Calculated properties

The (100) surface of titanium monoboride (TiB) (Cmcm) (6.5-Å-thick slab) was studied in HSE, where its work function Φ equals 3.79 eV.

Within SG4, the Sc$_{4}$Rh$_{2}$CuZn(10-10) surface (R-3m) (3.9-Å-thick slab) is found to have a work function Φ of 3.08 eV.

the BaYIn$_{2}$(110) surface (P4/mmm) (13.8-Å-thick slab) was studied in HSE, where its work function Φ equals 3.14 eV.

The (100) surface of YAgSi (Pnma) (14.1 Å film) was studied in GGA-PBEsol, where its work function Φ equals 2.42 eV.

Within vdW-DF3-opt1, the MgPd$_{6}$Zn$_{5}$(010) surface (Cmmm) (18.4-Å-thick slab) is found to have a work function Φ of 4.69 eV.

Within GGA-PBEsol, the CaLa$_{2}$Pd$_{2}$(101) surface (P4/mbm) (12.7-Å-thick slab) is found to have a work function Φ of 2.89 eV.

the Sr$_{3}$Mg$_{2}$Au$_{3}$Sn(010) surface (Amm2) (20.2-Å-thick slab) was studied in HSE12s, where its work function Φ equals 2.84 eV.

the Ba$_{5}$O$_{4}$(101) surface (I4/m) (9.3-Å-thick slab) was studied in HSE, where its work function Φ equals 2.40 eV.

Within r2SCAN+SOC, the (110) surface of Nb4RhPt3 (P4/mmm) (7.9 Å film) is found to have a work function Φ of 4.49 eV.

Within SOGGA, the Fe$_{6}$ZrGe$_{4}$(0001) surface (R-3m) (13.1-Å-thick slab) (remark: not the ground state) is found to have a work function Φ of 4.98 eV.

Within r²SCAN, the (100) surface of LaIrPtSi2 (P4/nmm) (4.2 Å film) is found to have a work function Φ of 3.97 eV.

The (100) surface of MnFe2Co3 (Cmmm) (8.3 Å film) was studied in HSE, where its work function Φ equals 3.43 eV.

Within r²SCAN, the Zr$_{2}$InN(11-20) surface (R-3m) (4.9-Å-thick slab) is found to have a work function Φ of 3.50 eV.

the V$_{3}$Cr$_{2}$(001) surface (I4/mmm) (7.3-Å-thick slab) was studied in r²SCAN, where its work function Φ equals 3.96 eV.

The (110) surface of RuSn4 (Ccce) (8.2 Å film) was studied in r²SCAN (remark: doubtful: the cells may differ in a second way, such as a distortion that only some of them made, so their differences needn't come from the stated change), where its work function Φ equals 4.47 eV.

Within mBEEF, the La$_{5}$Ga$_{2}$(100) surface (C2/c) (8.0-Å-thick slab) is found to have a work function Φ of 2.56 eV.

Within LDA, the AgIn$_{8}$(100) surface (I4/mmm) (4.9-Å-thick slab) is found to have a work function Φ of 4.39 eV.

Within r2SCAN+rVV10, the (10-10) surface of dinickel silicide (Ni$_{2}$Si) (P-62m) (5.5-Å-thick slab) is found to have a work function Φ of 5.05 eV. Measurements on Ni2Si (Pnma) find a work function of 4.94 eV.

Within GGA-PBEsol, the YHfN$_{2}$(11-20) surface (R-3m) (4.9-Å-thick slab) is found to have a work function Φ of 2.94 eV.

Within optB88-vdW, the Ti$_{4}$TaRu(010) surface (C2/m) (8.9-Å-thick slab) is found to have a work function Φ of 4.02 eV.

Within HISS, the Sc$_{3}$HfPd$_{4}$(11-20) surface (R-3m) (11.6-Å-thick slab) is found to have a work function Φ of 3.60 eV.

Within vdW-DF3-opt2, a sheet of W2N3 (P63/mmc) (3 layers) is found to have a work function Φ of 7.24 eV.

Within HSE, the Y$_{3}$Ru$_{2}$Au(110) surface (P4/mmm) (9.6-Å-thick slab) is found to have a work function Φ of 3.45 eV.

the Ti$_{4}$SiC$_{2}$Sb(11-20) surface (P-6m2) (6.2-Å-thick slab) was studied in vdW-DF, where its work function Φ equals 3.25 eV.